Calculated properties

LDA (VWN) predicts that AlCoFe (P63/mmc, No. 194) has a near-Fermi-level density of states (DOS, window half-width ≈ 0.2 eV) of 0.933 states/eV per atom, a spin polarization near the Fermi level of -36.35 % and a maximum local spin moment of 2.198 Bohr magnetons.
HSE06 hybrid DFT predicts that AlCuRu2 (P4/mmm, No. 123) has a near-Fermi-level density of states (DOS, window half-width ≈ 0.2 eV) of 0.441 states/eV per atom.
WC predicts that TaU2 (I4/mmm, No. 139) has a near-Fermi-level density of states (DOS, window half-width ≈ 0.2 eV) of 2.261 states/eV per atom and a ⟨vF⟩ of 2.096 10⁵ m/s.
DFT-LDA gives Mo3Hf2 (R-3m, No. 166) a near-Fermi-level density of states (DOS, window half-width ≈ 0.2 eV) of 0.834 states/eV per atom.
r2SCAN meta-GGA predicts that Fe2Mg2Ge2N (C2/m, No. 12) has a near-Fermi-level density of states (DOS, window half-width ≈ 0.2 eV) of 0.452 states/eV per atom.
AM05 predicts that Ir2Nb3Zr3 (Pmm2, No. 25) has a near-Fermi-level density of states (DOS, window half-width ≈ 0.2 eV) of 0.854 states/eV per atom.
rMS-RPBEl predicts that Ti2HfMoC4 (C2/m) (on the lattice of Ti2VMoC4) has a near-Fermi-level density of states (DOS, window half-width ≈ 0.2 eV) of 0.295 states/eV per atom.
DFT (PBEsol) gives Ni3Ca2P (R-3m, No. 166) a near-Fermi-level density of states (DOS, window half-width ≈ 0.2 eV) of 0.542 states/eV per atom.
r2SCAN meta-GGA predicts that NbCs2I6 (Fm-3m, No. 225) ((110)-plane biaxial strain: -2.4%) (remark: doubtful: a missing or small moment may come from starting with too little spin, or none) has a near-Fermi-level density of states (DOS, window half-width ≈ 0.2 eV) of 1.102 states/eV per atom.
HSE12s gives CuNi3Rh3 (Cm, No. 8) a near-Fermi-level density of states (DOS, window half-width ≈ 0.2 eV) of 0.428 states/eV per atom, a spin polarization near the Fermi level of -33.90 % and a maximum local spin moment of 1.444 Bohr magnetons.
r2SCAN meta-GGA gives WNb2Mo4 (R3m) a near-Fermi-level density of states (DOS, window half-width ≈ 0.2 eV) of 0.772 states/eV per atom.
vdW-DF-C09 gives Y2NBi (P4/nmm, No. 129) (under +6.75% shear between [100] and [001]) a near-Fermi-level density of states (DOS, window half-width ≈ 0.2 eV) of 0.105 states/eV per atom.
r2SCAN meta-GGA gives Ir4W (I4/m, No. 87) (constrained to the WPt4 lattice) a near-Fermi-level density of states (DOS, window half-width ≈ 0.2 eV) of 0.837 states/eV per atom.
rSCAN predicts that ScTlRb2Cl6 (P4/mmm, No. 123) has a near-Fermi-level density of states (DOS, window half-width ≈ 0.2 eV) of 0.163 states/eV per atom.
DFT (PBEsol) predicts that GaFeMn2 (F-43m, No. 216) (remark: doubtful) has a near-Fermi-level density of states (DOS, window half-width ≈ 0.2 eV) of 0.968 states/eV per atom, a ⟨vF⟩ of 1.331 10⁵ m/s, a spin polarization near the Fermi level of 88.74 % and a maximum local spin moment of 2.554 Bohr magnetons.
HSE06 hybrid DFT predicts that CaRuC (P4/nmm) has a near-Fermi-level density of states (DOS, window half-width ≈ 0.2 eV) of 0.277 states/eV per atom.